First-principles data

| crystal | symmetry | system | method | remark | result | lab value |
|---|---|---|---|---|---|---|
| CdCuGeSiO6 | R3 | - | PBEsol | - | formation energy per atom -1.7 eV/atom | - |
| MgZnO2 | P3m1 | P3m1 order with 33% unlike pairs | PBEsol | - | volume per atom 12 Å^3/atom | - |
| NbSn3S6Se2 | Cm | - | MACE-MPA-0 (machine-learned potential) | without LO-TO splitting | highest optical phonon frequency at Γ 311 cm-1 | - |
| ordered Cd0.6Zn0.4S0.6Se0.4 | R3m | - | PBEsol | - | unit cell dimension a 4.065 angstrom; unit-cell parameter c 49.92 angstrom; crystallographic density D_x 5.035 g/cm3; average distance from each atom to its closest neighbor 2.425 angstrom | - |
| SbSBr | Pnma | +1% biaxial strain in the (010) plane | PET-OMAD-S+D3(BJ) (machine-learned potential) | - | elastic strain energy 0.810 meV/atom; mean biaxial stress (tension positive) 0.527 GPa | - |
| ordered Hf0.25Ti0.75O2 | P3m1 | - | SevenNet-l3i5 (machine-learned potential) | - | formation energy per atom -3.1 eV/atom | - |
| MgSnSi2O7 | C2 | - | PBE | - | formation energy per atom -2.5 eV/atom | - |
| AgCu2Sn | P-6m2 | +1.6% biaxial strain in the (0001) plane, other dimensions held | PET-OMAD-S (machine-learned potential) | - | elastic strain energy 5.157 meV/atom; mean biaxial stress (tension positive) 2.876 GPa | - |
| cubic perovskite SrRuO3 | - | - | PBE | - | average DOS within approximately ±0.2 eV of the Fermi level 0.509 states/eV per atom; spin polarisation in the vicinity of the Fermi level 2.00 %; maximum site-projected spin moment 1.128 Bohr magnetons | SrRuO3 (perovskite, Pnma): ordered moment = 1.4 μB (for Ru, neutron diffraction) |
| BaSnS2 | P2_1/c | - | r2SCAN+rVV10 | - | computed bandgap energy 2.0 eV | band gap = 2.4 eV (monoclinic) |
| NaTlSe2 | I-4m2 | - | LDA | - | formation energy per atom -0.3 eV/atom | - |
| ordered In0.5Al0.5Sb | R3m | at 1 GPa | revPBE | - | computed direct band gap 0.438 eV | - |